Computed values

r2SCAN meta-GGA run on ordered Cd0.2Zn0.8O in Cmc2_1, no. 36 finished: G = 35 GPa, elastic modulus = 98 GPa
r2SCAN meta-GGA run on scandium tantalum germanide ScTaGe in I4/mmm, no. 139 finished: G = 48 GPa, elastic modulus = 128 GPa
r2SCAN+U run on nickel manganese oxide Ni18MnO20 in I4/mmm, no. 139 finished: G = 102 GPa, elastic modulus = 262 GPa
r2SCAN meta-GGA run on intermetallic Fe3Ni2 in I4/mmm, no. 139 finished: G = 52 GPa, elastic modulus = 142 GPa [measured: Fe0.60Ni0.40 (alloy, Fm-3m): shear modulus = 72 GPa (paramagnetic-state modulus)]
r2SCAN+rVV10 run on zinc titanium nitride ZnTi5N6 in C2/m, no. 12 finished: G = 182 GPa, elastic modulus = 451 GPa
r2SCAN meta-GGA run on PbBiO(PO4) in P-1 finished: G = 27 GPa, elastic modulus = 67 GPa
r2SCAN meta-GGA run on TiFe3Bi3BaO12 in P1, no. 1 finished: G = 44 GPa, elastic modulus = 112 GPa
r2SCAN meta-GGA run on NbMnB3 in Cmcm finished: G = 216 GPa, elastic modulus = 506 GPa
r2SCAN meta-GGA run on Ba3ZnNb2O9 (barium zinc niobate) in P-3m1, no. 164 finished: G = 72 GPa, elastic modulus = 185 GPa
DFT (PBEsol) run on A15 Cr3Ge finished: G = 145 GPa, elastic modulus = 365 GPa
r2SCAN+rVV10 run on lithium actinium germanide LiAc2Ge3 in Fmmm, no. 69 finished: G = 46 GPa, elastic modulus = 111 GPa
r2SCAN+rVV10 run on BaZnC2N4 in Pbca, no. 61 finished: G = 21 GPa, elastic modulus = 56 GPa